DFT results

Formula  Case  Theory  Mo–Br distance in the transition state, breaking bond [Å]  dTS(Br-B), forming bond [Å]  Magnitude of the TS imaginary frequency with the slab atoms held fixed [cm-1]  net charge on the adsorbate at the saddle point (Bader partitioning) [e]  ZPVE correction to the forward barrier height [eV]
ALD surface step MoO2Br2* + B* → MoO2Br* + BBr* on Mo(110) with 23.2 nm⁻² of preadsorbed B  1.12 nm² cell  rev-vdW-DF2  2.68  2.55  65  -0.81  -0.03